Calculated properties

(11-20)-oriented TaNbCN surface (P3m1), slab thickness = 4.5 Å by r²SCAN -> work function Φ 4.13 eV
(010)-oriented MnFe<sub>2</sub>Ni<sub>3</sub> surface (Amm2), slab thickness = 3.4 Å by HISS (remark: doubtful) -> work function Φ 3.92 eV
(001)-oriented Cr<sub>4</sub>AlTe<sub>8</sub> surface (F-43m), slab thickness = 16.6 Å by HSE (remark: doubtful: this k-mesh is coarse for a metal) -> work function Φ 5.41 eV
(001)-oriented Hf<sub>2</sub>TaNbGe<sub>2</sub> surface (Immm), slab thickness = 14.7 Å by r²SCAN -> work function Φ 3.16 eV
(10-10)-oriented In<sub>3</sub>Se surface (R-3m), slab thickness = 5.7 Å by GGA-PBEsol -> work function Φ 4.01 eV
CaPtAl (P4/nmm), (100) surface, 6.3 Å film by HSE -> work function Φ 3.36 eV
(100)-oriented LaZnNiGe<sub>2</sub> surface (I-4m2), slab thickness = 8.3 Å by vdW-DF2 -> work function Φ 4.13 eV
SnZnSeTe, neutral Zn vacancy in a sheet, 36-atom cell by SOGGA (remark: doubtful) -> work function Φ 5.78 eV
(101)-oriented TaAl surface (I4<sub>1</sub>/amd), slab thickness = 10.7 Å by optB88-vdW -> work function Φ 4.40 eV
(001)-oriented ScPdGa surface (Pnma), slab thickness = 11.2 Å by r2SCAN+SOC -> work function Φ 4.48 eV
(10-10)-oriented MgYZn surface (P-62m), slab thickness = 19.3 Å by BLYP -> work function Φ 2.82 eV
(110)-oriented W<sub>5</sub>Ag<sub>2</sub> surface (C2/m), slab thickness = 8.7 Å by GGA-PBEsol -> work function Φ 4.65 eV
(001)-oriented TaCuGe surface (Pnma), slab thickness = 7.4 Å by r²SCAN -> work function Φ 4.27 eV
(11-20)-oriented Ni<sub>2</sub>AgAl<sub>3</sub> surface (P3m1), slab thickness = 8.3 Å by GGA-PBEsol -> work function Φ 4.31 eV
SrAuBi (P-6m2), (11-20) surface, 7.2 Å film by r2SCAN+D3(BJ)-ATM (remark: doubtful: the k-mesh, or the interpolation on it, may be too coarse) -> work function Φ 3.35 eV
(10-10)-oriented Ti<sub>3</sub>Pd<sub>3</sub>Ge<sub>2</sub>Si surface (P-62m), slab thickness = 17.0 Å by HSEsol -> work function Φ 3.70 eV
(101)-oriented PdAuIn<sub>4</sub> surface (P4/mmm), slab thickness = 3.7 Å by HISS (remark: doubtful) -> work function Φ 4.07 eV
1T-niobium ditelluride, nanosheet, number of layers: 4 by r²SCAN -> work function Φ 4.72 eV
(110)-oriented IrRhAl<sub>2</sub> surface (Fm-3m), slab thickness = 10.5 Å by BEEF-vdW -> work function Φ 5.17 eV
AgAl3 (P4/nmm), (101) surface, 11.3 Å film by DFT-LDA -> work function Φ 4.42 eV
Hf<sub>2</sub>Zr<sub>3</sub>Se<sub>4</sub>Te<sub>6</sub> (Cm), nanosheet, layer number N = 1 by r2SCAN+D3(BJ) -> work function Φ 4.94 eV
(110)-oriented Mo<sub>2</sub>GeSi<sub>3</sub> surface (P4mm), slab thickness = 6.8 Å by GGA-PBEsol -> work function Φ 4.33 eV
Ru2CoCuAl4 (P4mm), (110) surface, 4.2 Å film by GGA-PBEsol -> work function Φ 4.77 eV
(001)-oriented Ti<sub>2</sub>NbSi<sub>6</sub> surface (C222), slab thickness = 6.6 Å by rev-vdW-DF2 -> work function Φ 4.07 eV